DFT results

Q: What does PBEsol on HSE06 geometries give for the Ti–Ca complex (TiAl–CaAl) in wurtzite AlN (charge -1, spin 1/2, about Cs symmetry, nucleus: Al with 4 N at 1.83 to 1.90 Å, 3.1 Å from the atom with the most spin, mean of 2 alike)?
A: The ²⁷Al quadrupolar coupling constant is -4.45 MHz and the net unpaired spin inside the atomic Voronoi polyhedron is 0.006 electrons.

Q: What does HSE06-D3(BJ)//r²SCAN+rVV10 give for the reaction O-H* + AlH3(NEtMe2) → O-AlH2(NEtMe2)* + H2 (first ligand exchange) on α-cristobalite SiO2(101) surface with 4.9 single silanol groups/nm² (calculated in a cell of 1.63 square nanometers)?
A: The calculated initial band gap Eg of the thin slab with its surface states is 7.75 eV, the highest occupied orbital energy E_HOMO of the unreacted slab (vacuum level at zero) is -9.20 eV, the lowest unoccupied eigenvalue of the slab prior to the step (E_vac = 0) is -1.44 eV, the calculated thin-slab band gap including surface states at the transition state is 6.14 eV, the calculated thin-slab band gap with surface states for the product surface after any gaseous product has desorbed is 6.70 eV and the vacuum-referenced highest occupied level of the reacted slab once any volatile product has desorbed is -7.38 eV.

Task: estimate the r2SCAN result for brittle cleavage along a (111) sheet of Fe solutes occupying Co lattice sites in CoSi2 (space group Fm-3m, #225) (fluorite prototype, 2.05 Fe/nm² or 1 per 4 primitive cells in the plane, uncharged cell, cleavage between planes with d = 1.53 Å, Si outermost on both fracture surfaces) (remark: not checked against measurements).
Answer: change in unrelaxed cleavage energy per Fe atom with respect to the pristine crystal -0.19 eV, maximum traction under rigid separation 30.6 GPa and relative shift of the maximum traction from the pure-crystal value -0.4 %

Q: What does rev-vdW-DF2 give for the reaction Ti(CH3CH(CH3)O)* → Ti* + CH3CH(CH3)O* on Si/Ti-terminated C54-TiSi2(131) (axes a < b < c) (remark: this method puts whole depositions too far uphill)?
A: The energy of reaction with all species adsorbed separately is 0.60 eV.

Task: estimate the r²SCAN+rVV10//rev-vdW-DF2 result for the reaction HI* → H* + I* on Ru(0001) precovered with 1.9 (Cp) per nm² (1.59 nm² of surface per periodic cell) (remark: not checked against measurements).
Answer: energy of reaction with all species adsorbed separately -2.50 eV

Q: What does DD-PBE0 on HSE06 geometries give for the P–Fe complex (PN–FeGa) in wurtzite GaN (space group P63mc, #186) (charge -1, spin 2, about Cs symmetry, nucleus: Ga with 4 N at 1.91 to 1.96 Å, 3.14 Å from the atom with the most spin, mean of 2 alike)?
A: The e²qQ/h for ⁶⁹Ga is -12.3 MHz and the net unpaired spin inside the atomic Voronoi polyhedron is 0.008 electrons.

Task: estimate the r2SCAN result for the PbSe (111) surface (space group Fm-3m, #225) (17.8 Å thick slab, stepped cut, 4.37 × 7.57 Å surface cell, topmost Pb atom) (remark: may depend on the slab's thickness).
Answer: Bader charge 0.79 e and d_min(Pb-Se) 2.745 angstrom

Q: What does HSE06 on r²SCAN geometries give for an O atom (bonded to 1 In and 2 Ga; 3.33 Å from the defect) at an O vacancy (charge +2; the missing O was bonded to 1 Ga and 2 Zn; nearest metals Zn at 2.3 Å, Zn at 2.4 Å, Ga at 2.5 Å, Zn at 2.9 Å and Ga at 3.0 Å) in non-crystalline In–Ga–Zn oxide with [In]:[Ga]:[Zn] = 1:3:6 (remark: such values missed their lab check; a learned potential made the glass)?
A: The ¹⁷O QCC (C_Q) is 5.31 MHz.

Task: estimate the DD-RSH-CAM result for Re incorporated on the Ge sublattice (ReGe) in Ge4SeS3 (space group P-1, #2) (chemically ordered alloy, 2i lattice site, coordination shell of 2 S and 1 Se with mean radius 2.48 Å) (remark: spin-orbit coupling matters here, and is left out; less sure for a partly filled d or f shell).
Answer: (+/0) level relative to the valence band maximum 0.37 eV, (+/0) level's depth below the conduction band minimum 1.20 eV, (0/-) level relative to the valence band maximum 0.72 eV and (0/-) level's depth below the conduction band minimum 0.85 eV

Task: estimate the optB88-vdW//rev-vdW-DF2 result for bond cleavage in H2O2* to yield OOH* and H* on Ir(111) with an acetylacetonate adlayer of 3.1 ligands nm⁻² (1.61 nm² cell, acac: acetylacetonate) (remark: the same calculation in rev-vdW-DF2 missed its lab check on clean surfaces' barriers; the layer has a lower arrangement that the search missed; the search may have missed a lower arrangement of the layer).
Answer: reaction barrier measured from the adsorbed reactant 0.54 eV

Task: estimate the B3LYP-D4/C-PCM result for the second intermediate in the aqueous cleavage of the Ge-N bond of GeF3-NHGe(OH)3 (a cluster model of the oxidised surface of a nitride of Ge) by water (3 further explicit waters, in pure water, associative path; at this point: adduct).
Answer: d(Ge–N) for the bond to the leaving group 1.824 angstrom, length of the new Ge-O bond 1.803 angstrom and new bond–leaving group bond angle 129 deg

Q: What does ωB97M-V/SMD//B3LYP-D4 give for Y–O bond cleavage in the yttrium silicate cluster model Y(OH)2(H2O)–OSi(OH)3 by HF with H3O⁺ in aqueous solution (explicit solvation by 3 extra waters, 1 molar etchant in preassociated form, bond from metal to entering group formed first) (remark: this method missed its lab check; the change with temperature is unreliable; the metal has fewer neighbors than in many solids, so may react far more easily than its film; the metal may hold too few waters; ωB97M-V's barriers on metals are below measured ones; forms with a further bridge, which can be much lower, were left out)?
A: The activation free energy at 80 °C (largest rise from the reactants or any earlier minimum) is 47.6 kJ/mol and the log10 of the per-bond transition state theory rate in s⁻¹ at 80 °C with 1 M preformed etchant complex is 5.8.

Q: What does PBEsol give for iridium atoms randomly occupying copper lattice sites in Cu (space group Fm-3m, #225) (defect-to-lattice-site ratio 2.9:100)?
A: The density ρ is 9.79 g/cm^3 and the volumetric strain with respect to the ideal crystal with an equal number of sites (error bar of at least 0.5 percentage points) is 1.3 %.

Task: estimate the r²SCAN+rVV10 result for a gain peak (mostly the antisymmetric C-H stretch of CH3 bonded to N; the highest in wavenumber of 5 such) in the infrared difference spectrum (after less before, reacting groups only, field normal to the surface, 20 cm-1 line width) of the step Hf(NMe2)4 → Hf(NMe2)3* + NMe2* on clean (111) surface of aluminum (cell covering 1.1 square nanometres) (remark: not checked against measurements; the product may have lower forms).
Answer: IR intensity gain per cell, expressed as a single line of equal peak height 5.8 km/mol

Q: What does r²SCAN+rVV10//rev-vdW-DF2 give for CO adsorbed on Si-terminated tetragonal MoSi2(112) precovered with 9.7 CO per nm² (1.24 nm² of surface per periodic cell) (remark: the same calculation in rev-vdW-DF2 missed its lab check on clean surfaces; the surface itself rearranges; the layer rearranges into a lower form than its reference; the layer has a lower arrangement that the search missed; may include a further rebuilding of the surface)?
A: The adsorption energy (negative values indicate binding) is 0.16 eV and the change in adsorbate binding energy from the clean surface (positive = weakened, negative = strengthened) is 0.88 eV.

Task: estimate the r²SCAN on HSE06 geometries result for the vacancy–W complex (VO–WHf) in monoclinic HfO2 (charge +2, spin 1, on the O site with 3 Hf at a mean 2.08 Å, about C1 symmetry, nucleus: Hf with 7 O at 2.04 to 2.23 Å, 3.37 Å from the atom with the most spin) (remark: hardly checked against measurements for such a metal; the isotropic part lacks core polarization).
Answer: ¹⁷⁷Hf Fermi contact hyperfine interaction 13.8 MHz and ¹⁷⁷Hf dipolar HFC A_dip (A∥ = A_iso + 2A_dip) 0.40 MHz